Calculated properties

With PBEsol (partly with r²SCAN force constants) + T-matrix and Boltzmann transport, we obtain for Ag replacing Si in 4H-SiC (4H crystal, h site of the Si sublattice, uncharged defect, spin 2S = 3, mean over all directions) (remark: the same calculation in r2SCAN missed its lab check; leaves out scattering by the defect's spin or reorientation; rough, as it's largely extrapolated to long waves; from a small supercell, whose images affect the defect strongly) a phonon heat conductivity for 1 × 10²¹ defects per cubic centimeter at 300 K of 49.5 W/(m K).